{"formula": "Cs2PdCl4", "sg": "#123", "xc": "optB88-vdW", "remark": "doubtful", "hole eff. mass (directional harmonic avg.) [mₑ]": 4.521}